Calculated properties

Task: estimate the HSE06 on r2SCAN geometries result for an In atom (bonded to 5 O at 1.99 to 2.37 Å) in InGaZnO₄ (amorphous, low density, 4.75 g/cm³) (melt-quench model no. 4, without defects) (remark: such values missed their lab check, which had only other elements; a learned potential made the glass).
Answer: quadrupole coupling C_Q of ¹¹⁵In -260 MHz